MgO (magnesium oxide) (space group Fm$\bar{3}$m), Ga atom occupying a Mg lattice site ($\mathrm{Ga_{Mg}}$), charge 0, spin 1/2, about Oh symmetry, nucleus: Mg with 6 O at 2.06 to 2.11 Å, 4.24 Å from the atom with the most spin, mean of 6 alike by PBEsol on HSE06 geometries (remark: this charge is never the stable one) -> ²⁵Mg quadrupolar coupling constant C$_Q$ -1.55 MHz, Voronoi atomic spin population ρ 0.010 electrons